DFT results

Formula & Space group & Method & Remark & Highest Γ-point phonon frequency [cm⁻¹] \\
\hline
YSc$_2$AlN$_4$ & P2/m & PET-OMAD-S (machine-learned potential) & without LO-TO splitting & 694 \\